Calculations on the etch step CH2F2(g) → CH2F (on 1 P) + F (on 1 Ga) (CH2F2 breaking its C-F bond) on bare GaP(110) (1.25 nm² cell) with rev-vdW-DF2//r2SCAN+rVV10 (remark: not checked against measurements) yield an adsorption energy before reaction (negative if bound) of -0.30 eV and a reaction energy (from the separated reactants to the product) of -1.18 eV.
Calculations on the reaction MoO2Cl2* + Si* → MoO2Cl* + SiCl* on Si-terminated Mo3Si(110) precovered with 11.8 O per nm² (surface cell area 1.35 nm²) with harmonic transition-state theory on rev-vdW-DF2 (remark: this method missed its lab check on clean surfaces' barriers; the surface itself rearranges; the layer rearranges into a higher form than its reference, and a lower one may exist; it may split as it lands; the layer has a lower arrangement that the search missed; the barrier may be too high, as the path starts above the reactants' lowest state) yield a log10 of the forward rate constant in s⁻¹ (200 °C, per site at unit coverages) of -24.7, a log10 of the forward rate constant in s⁻¹ (300 °C, per site at unit coverages) of -18.1 and a log10 of the forward rate constant in s⁻¹ (400 °C, per site at unit coverages) of -13.4.
Calculations on a parallel bilayer of Bi2SeTe2 in AbCaB BcAbC stacking (registry given bottom first, anions in caps) with r2SCAN+rVV10 (remark: not checked against measurements) yield an energy relative to AbCaB CaBcA stacking of 118.08 meV per unit cell and an interlayer spacing between the facing atomic planes of 4.013 Å.
Calculations on substitutional chlorine on the oxygen site complexed with substitutional yttrium on the zirconium site in baddeleyite (ZrO2) (charge -1, spin 1/2, on the O site with 3 Zr at a mean 2.09 Å, about C1 symmetry, nucleus: Zr with 7 O at 2.00 to 2.34 Å, 3.29 Å from the atom with the most spin) with DD-PBE0 on HSE06 geometries (remark: hardly checked against measurements for such a metal; much of the isotropic part may be the PAW potential's error; the isotropic part is numerically unsure by about 3 MHz; the orbital term is left out, and may be large; the isotropic part lacks core polarization) yield an isotropic ⁹¹Zr hyperfine coupling a of 4.47 MHz.
With DFT (r2SCAN), we obtain for a Ga atom (bonded to 4 O; to 5 O without the defect; 2.30 Å from the defect) at an O vacancy with one H 4.3 Å away (charge +1; as H on metal; the missing O was bonded to 1 In and 2 Ga; the metals nearest to the vacant site are Ga at 1.9 Å, In at 2.0 Å, Ga at 2.3 Å, In at 2.9 Å and Ga at 3.5 Å) in In-Ga-O in the amorphous phase (In:Ga at. ratio 1:2) (remark: such values missed their lab check; a learned potential made the glass) a quadrupole coupling C_Q of ⁷¹Ga of 29.5 MHz and a field-gradient asymmetry η of 0.16.
Calculations on substitutional fluorine on the oxygen site complexed with an oxygen vacancy in rutile GeO2 (charge 0, spin 1/2, about C2v symmetry, nucleus: O with 3 Ge at 1.84 to 1.99 Å, 1.99 Å from the atom with the most spin, mean of 4 alike) with PBEsol on HSE06 geometries yield an isotropic ¹⁷O hyperfine coupling a of -64.7 MHz, an axial ¹⁷O hyperfine coupling b (A∥ = a + 2b) of -6.85 MHz, a quadrupole coupling eQVzz/h of ¹⁷O of 7.31 MHz and a net spin on the atom (in its Voronoi cell) of 0.048 electrons.
With TASK on r2SCAN geometries, we obtain for wz-CdSe (P6_3mc) with 1.39% Cl substitution on the Se sublattice, 2.4×10²⁰ cm⁻³ (regular array of uncharged dopant atoms, r2SCAN+rVV10-optimized cell of the undoped host, spin-orbit effects omitted) (remark: not checked against measurements) a dopant scattering potential for electrons (rms matrix element times cell volume, between states 0.30 Å⁻¹ apart and 0.56 eV from the band edge) of 160 eV Å³.
Calculations on one impact of a neutral 15 eV Ar atom on F- and NH-containing amorphous Si3N4 after atomic rearrangement (polar angle 0°, aim 0.1 Å from highest Si, trajectory clearing F at 0.6 Å above the top by 0.69 Å and Si at 0.8 Å below the top by 0.10 Å, T_slab = 0 K, depth origin at the host's highest atom, positive downward) with r2SCAN molecular dynamics (remark: one trajectory, not a mean; a learned potential made the glass) yield a kinetic energy of the projectile (at 58.3 fs) of 1.13 eV, a kinetic energy of the projectile (at 88.3 fs) of 1.24 eV, a kinetic energy of the projectile (at 110.8 fs) of 1.76 eV, a kinetic energy of the projectile (at 131.8 fs) of 1.88 eV, a kinetic energy of the projectile (at 173.8 fs) of 1.95 eV and a kinetic energy of the projectile (at 194.8 fs) of 1.96 eV.
With CCSD(T)//ωB97X-D3(BJ), we obtain for the gas-phase ion-pair formation e⁻ + GaBr3(NHMe2) → GaBr2(NHMe2)⁺ + Br⁻ + e⁻ (remark: not checked against measurements) a thermochemical threshold energy at 0 K of 6.89 eV.
With rev-vdW-DF2, we obtain for SiH3SiH2 adsorbed on the CH3-precovered Si-terminated NbSi2(10-12) surface (7.8 CH3/nm²) (surface cell area 1.53 nm²) (remark: the surface itself rearranges; the layer rearranges into a higher form than its reference, and a lower one may exist; may include a further rebuilding of the surface) a shortest bond from adsorbate Si to surface Nb of 2.62 Å, a shortest bond from adsorbate Si to surface Si of 2.69 Å, a shortest bond from adsorbate H to surface Nb of 1.89 Å, a longest Si-H bond length within the adsorbate of 1.70 Å and a Si-Si bond length within the adsorbate of 2.40 Å.
With r2SCAN ΔSCF on r2SCAN+rVV10 geometries, we obtain for a Cl atom (in Cl3Si; bonded to Si, and to Pd of the surface) of reacted SiCl4 (split into Cl3Si (on Pd) and Cl (on Pd)) on bare (111)-oriented palladium surface (adsorption density 0.95 nm⁻²) (remark: not checked against measurements; other products may be lower) a core-level Cl 2p3/2 binding-energy shift (relative to Cl bonded to Si in gaseous SiCl4, after adding the adsorbate-free surface's work function) of -3.21 eV, an initial-state part of the Cl 2p3/2 shift (relative to Cl bonded to Si in gaseous SiCl4, after adding the adsorbate-free surface's work function) of -0.09 eV and a final-state (screening) part of the Cl 2p3/2 shift (relative to Cl bonded to Si in gaseous SiCl4, after adding the adsorbate-free surface's work function) of -3.12 eV.
With hybrid DFT (HSE06), we obtain for interstitial nitrogen in AlN (overall spin moment 1 μB when the defect charge is +2, 2 μB when it is +1) a transition level above valence band (+2/+1) of 0.52 eV and a transition level below conduction band (+2/+1) of 5.07 eV.
With B2GP-PLYP-D3(BJ)//ωB97X-D3(BJ), we obtain for the gas-phase dissociative ionization e⁻ + AsCl2(OiPr) → AsCl(OiPr)⁺ + Cl + 2 e⁻ (remark: not checked against measurements) a thermochemical threshold energy at 0 K of 10.79 eV.
With hybrid DFT (HSE06), we obtain for a Ga dangling bond (backed by two As and one O) with added O near the interface of Al2O3 on cation-terminated In0.5Ga0.5As(001) (depth 0.4 Å in In0.5Ga0.5As from interface 1, upper cation-terminated In0.5Ga0.5As(001)/Al2O3 interface) (remark: one site in one model; the passivant also bonds to other atoms; this method missed its lab check) an isotropic As-75 hyperfine coupling of the atom with the most spin (charge state 0) of 46.1 MHz.
With harmonic transition-state theory on rev-vdW-DF2, we obtain for Mo(PF3)6(ads) → Mo(PF3)5(ads) + PF3(ads) on I-covered Mo(110), initial I coverage 3.4 atoms nm⁻² (surface cell area 1.75 nm²) (remark: this method missed its lab check on clean surfaces' barriers; an adsorbed state may be short-lived; the barrier may be too high, as the path starts above the reactants' lowest state; only an estimate, as no saddle converged) a log10 of the backward rate constant in s⁻¹ (300 °C, per site at unit coverages) of -17.3.
With HISS, we obtain for interstitial oxygen in o-HfO2 [Pca2_1, no. 29] (overall spin moment 1 μB when the defect charge is -1, 0 μB when it is -2) (remark: one charge is never the lowest (negative U); such barriers missed their lab check, and real ones can be far lower) a classical capture barrier from the configuration-coordinate curves (electron capture at charge -1) of 0.77 eV, a Marcus capture barrier (electron capture at charge -1) of 1.06 eV and a Marcus capture barrier (hole capture at charge -2) of 0.03 eV.